{"compound": "Hf2TiSiO8", "space_group": "Cmm2", "system": "under biaxial strain of -2% in the (001) plane", "method": "SevenNet-0 (machine-learned potential)", "volume [Å³/atom]": 11}
{"compound": "TaCu3", "space_group": "Fm-3m", "method": "PBEsol", "density of states within about 0.2 eV of the Fermi energy [states/eV per atom]": 0.362, "mean Fermi speed [10⁵ m/s]": 4.496, "G_VRH [GPa]": 51.94, "Young's modulus (Voigt–Reuss–Hill average) [GPa]": 143.1, "Poisson's ratio (Voigt–Reuss–Hill average)": 0.378}
{"compound": "Zr2TiSn2Se10", "space_group": "P3m1", "system": "-2.4% uniaxial strain along [1-100]", "method": "HSE06+D3", "calculated bandgap energy [eV]": 0.7}
{"compound": "HfZr2NbSe8", "space_group": "I4/mmm", "method": "AM05", "remark": "doubtful: it includes the strain energy of another functional's geometry", "heat of formation [eV atom⁻¹]": -0.8}
{"compound": "In3GaTe2Se2", "space_group": "R3m", "system": "under biaxial strain of -2.4% in the (0001) plane", "method": "HSE06+D3", "out-of-plane strain ε⊥ for the (0001) orientation [%]": 1.232}
{"compound": "In2SnTe", "space_group": "I-42d", "method": "WC", "remark": "doubtful: it includes the strain energy of another functional's geometry", "heat of formation [eV atom⁻¹]": -0.1}
{"compound": "BaFeIrO6", "space_group": "P312", "system": "at 1.5 GPa", "method": "PBEsol", "unit-cell edge length a [Å]": 5.095, "c lattice constant [Å]": 5.484, "crystallographic density Dx [g/cm^3]": 6.484, "mean distance to the closest neighbouring atom [Å]": 1.937, "average of the 6 shortest interatomic distances from the Ir site [Å]": 1.925}
{"compound": "C14 TiCr2", "method": "r2SCAN", "unit-cell edge length a [Å]": 4.856, "c lattice constant [Å]": 7.783, "crystallographic density Dx [g/cm^3]": 6.345, "mean distance to the closest neighbouring atom [Å]": 2.519, "measured": "a = 4.932, c = 7.961 Å (MgZn2 type (C14), high-temperature phase)"}
{"compound": "Sr2ZrTiO6", "space_group": "P21/c", "method": "rigid-ion Morse (force field)", "remark": "without LO-TO splitting", "highest-frequency Γ mode without LO–TO splitting [cm⁻¹]": 912}
{"compound": "Fe3Zn", "space_group": "R-3m", "method": "LDA", "remark": "doubtful", "volume [Å³/atom]": 10}
{"compound": "Y2ScGaN4", "space_group": "I-4m2", "method": "HSE06", "calculated bandgap energy [eV]": 1.7}
{"compound": "FeCoB2", "space_group": "Imma", "method": "PBEsol", "density of states within about 0.2 eV of the Fermi energy [states/eV per atom]": 0.611, "spin polarisation in the vicinity of the Fermi level [%]": -28.32, "highest spin moment of any atom [μB]": 1.193}
{"compound": "Ta5Cr2", "space_group": "R-3m", "system": "under biaxial strain of +0.75% in the (0001) plane", "method": "optPBE-vdW", "density of states within about 0.2 eV of the Fermi energy [states/eV per atom]": 1.119, "ΔE vs. the undeformed cell [meV atom⁻¹]": 1.695, "average in-plane stress (tensile positive) [GPa]": 2.245}
{"compound": "YAlCO", "space_group": "P63mc", "method": "revTPSS", "onset of the high-absorption region (α ≥ 10/μm) [eV]": 2.434, "power reflection coefficient at 589 nm [%]": 29.52, "index of refraction at 589 nm": 3.379, "absorption index k at 589 nm": 0.036, "index of refraction at 193 nm": 2.337, "absorption index k at 193 nm": 1.114}
{"compound": "CS14", "space_group": "R-3m", "method": "r2SCAN+D3(BJ)", "calculated lowest direct band-gap energy E_dir [eV]": 2.796}
{"compound": "PdAuSn6", "space_group": "R-3", "method": "r2SCAN+rVV10", "density of states within about 0.2 eV of the Fermi energy [states/eV per atom]": 0.404}